Simulation summary

Compound & Symmetry & Case & Functional & Remark & Result \\
\hline
orthorhombic CaCl2 & Pnnm & (010) surface, 9.7 Å film & HSE06@PBE & - & E$_{vac}$ − E$_{CBM}$ 2.0 eV \\
WMo3C4 & Imm2 & (100) surface, 4.3 Å film & PET-MAD-S 1.6 (machine-learned potential) & - & specific surface energy 3.6 J/m² \\
ordered AlSe$_{0.5}$S$_{0.5}$ & P$\bar{6}$m2, hexagonal & - & hybrid DFT (HSE06) & - & calculated largest energy gap near the Fermi level 1.922 eV; calculated HOMO-LUMO gap 1.922 eV \\
Si$_{6}$C$_{5}$Ge & Pmm2, orthorhombic & In$_{Si}$ (site 1 of 4), 1 of 24 replaced & PBEsol+D3 & - & D(E) averaged from about 0.4 eV below to about 0.4 eV above E$_{F}$ 0.057 states/eV per atom \\
Na2Cu2TeO6 & C2/m & neutral Na-on-Cu antisite, 33-atom cell, from the pure elements & DFT (r2SCAN) & doubtful: it includes the strain energy of another functional's geometry & formation energy -1.2 eV \\
RuCoNi & P3m1 & (11-20) surface, 5.2 Å film & DFT (PBE) & - & D(E) averaged from about 0.2 eV below to about 0.2 eV above E$_{F}$ 1.677 states/eV per atom; spin polarization around the Fermi energy -22.89 %; maximum local spin moment 1.893 μ_B \\
(110) Heusler VCo$_{2}$Sn surface & - & 4.2 Å slab & DFT (LDA) & - & calculated E$_{gap}$ 0.0 eV \\
(100) CaGa surface & Cmcm, orthorhombic & 7.9 Å slab & vdW-DF-cx & - & workfunction 2.3 eV \\
ordered W$_{0.75}$Mo$_{0.25}$Se$_{2}$ & P$\bar{6}$m2, hexagonal & Cu$_{i}^{×}$, supercell of 36 atoms & PBE+D3(BJ) & - & max. displacement of host atoms 0.196 angstrom \\
LaAu & - & slab model of the (110) surface, approximately 10 Å thick & DFT (PBE) & - & D(E) averaged from about 0.2 eV below to about 0.2 eV above E$_{F}$ 0.940 states/eV per atom \\
AgSnSe2 & R-3m & - & DFT (r2SCAN) & - & a 4.028 angstrom; c lattice constant 19.70 angstrom \\
Nb$_{4}$Ta$_{2}$C$_{3}$ & C2/m, monoclinic & - & DFT (PBE) & - & a 16.28 angstrom; unit-cell parameter b 3.133 angstrom; c lattice constant 4.979 angstrom; theoretical density 10.06 g/cm³; average nearest-neighbor distance 2.195 angstrom; lattice parameter β (conventional cell) 90.08 deg \\